CoMnB2O5 [P-1] by r2SCAN+U shifted to the HSE06 gap => onset of direct absorption at 1 per μm 4.44 eV, computed onset above band gap 0.06 eV, onset of direct absorption at 10 per μm 5.64 eV, direct absorption at 589 nm 0.00 per μm, efficiency of an ideal solar cell 0.5 μm thick by direct absorption 0.0 %